DFT results

formula	space group	case	functional	remark	result
TiSi2	Fddd	Co on Ti's site, with a the shortest axis and c the longest	PBEsol	not checked against measurements	formation energy relative to that of Co's most stable site (extreme Ti-rich limit, where a native defect costs no energy) 1.07 eV; formation energy relative to that of Co's most stable site (extreme Si-rich limit, where a native defect costs no energy) 0.00 eV; formation energy relative to that of Co's most stable site (chemical potentials midway between their two extremes) 0.00 eV
TiSi	Pnma	Co on Ti's site	r2SCAN	not checked against measurements; it's magnetic in only some functionals	formation energy relative to that of Co's most stable site (extreme Ti-rich limit, where a native defect costs no energy) 4.07 eV; formation energy relative to that of Co's most stable site (extreme Si-rich limit, where a native defect costs no energy) 0.00 eV; formation energy relative to that of Co's most stable site (chemical potentials midway between their two extremes) 0.56 eV
orthorhombic platinum silicide	Pnma	Co dopant on a Si site	PBEsol	not checked against measurements; the crystal distorts easily, so it may depend on the cell	formation energy relative to that of Co's most stable site (extreme Pt-rich limit, where a native defect costs no energy) 1.25 eV; formation energy relative to that of Co's most stable site (extreme Si-rich limit, where a native defect costs no energy) 3.18 eV; formation energy relative to that of Co's most stable site (chemical potentials midway between their two extremes) 2.21 eV